Simulation summary

Formula & Symmetry & System & Method & Remark & Result \\
\hline
hexagonal Co$_{6}$ZrSi$_{6}$ & P6/mmm, #191 & - & GGA-PBEsol & - & lattice constant a 4.847 Å; lattice constant c 7.479 Å; density 6.692 g/cm³; mean distance to the nearest neighbour 2.351 Å; mean distance from Co to its 10 nearest neighbours 2.408 Å \\
Si6CSn5 & C2 & - & SevenNet-0 (machine-learned potential) & - & volume 23.6 Å³ per atom \\
tetragonal ZrHf$_{2}$Mg & P4mm, #99 & - & SCAN+rVV10 & doubtful: it includes the strain energy of another functional's geometry & energy of formation 0.02 eV per atom \\
In5GaN4Sb2 & Cm & - & LDA & - & density of states within about 0.4 eV of the Fermi level 0.161 states/eV per atom \\
tetragonal NiZnLaGe$_{2}$ & I$\bar{4}$m2, #119 & - & GGA-PBEsol & - & energy of formation -0.65 eV per atom \\
SnGe4C & Cm & - & GGA-PBEsol & - & volume 20.2 Å³ per atom \\
tetragonal ZnAu$_{4}$PdMg$_{2}$ & P4/mmm, #123 & - & GGA-PBEsol & - & density of states within about 0.4 eV of the Fermi level 0.296 states/eV per atom \\
Zr8Au & I4/mmm & (100) surface, 14.3 Å film & r²SCAN & - & calculated band gap 0.00 eV \\
tetragonal Mo$_{4}$WTa$_{3}$ & P4/mmm, #123 & neutral Ta vacancy (site 1 of 2), calculated in a cell of 32 atoms & GGA-PBEsol & - & density of states within about 0.4 eV of the Fermi level 0.670 states/eV per atom \\
rhombohedral AlGa$_{2}$BAs$_{4}$ (11$\bar{2}$0) & R3m, #160 & slab thickness = 3.9 Å & GGA-PBEsol & - & surface energy 0.50 J/m² \\
cubic AlTlFr$_{2}$F$_{6}$ & Fm$\bar{3}$m, #225 & substitutional Ge impurity at the Al site, 14.3% Ge doping & HSE & - & calculated widest gap near the Fermi level 3.591 eV; calculated gap between filled and empty levels 1.480 eV; net spin moment of the cell 1 μB; largest spin moment on one atom 0.294 μB \\
monoclinic InAu$_{4}$Pd & C2/m, #12 & - & GGA-PBEsol & - & bulk modulus 159 GPa \\
monoclinic Al$_{6}$GaScN$_{8}$ & Pm, #6 & neutral N vacancy (site 4 of 8), 32-atom supercell, referenced to the pure elements & r²SCAN & - & defect formation energy 4.84 eV \\
monoclinic In$_{4}$Cu$_{2}$Sr$_{3}$ (110) & C2/m, #12 & slab thickness = 4.3 Å & r²SCAN & - & density of states within about 0.2 eV of the Fermi level 0.379 states/eV per atom \\
monoclinic Ti$_{2}$Zr$_{2}$C$_{3}$ (001) & C2/m, #12 & slab thickness = 15.8 Å & r²SCAN & - & surface energy 2.15 J/m² \\
orthorhombic Al$_{2}$Ga$_{4}$In$_{6}$GeSb$_{11}$ & Fmm2, #42 & - & HSE & - & calculated widest gap near the Fermi level 0.353 eV; calculated gap between filled and empty levels 0.000 eV \\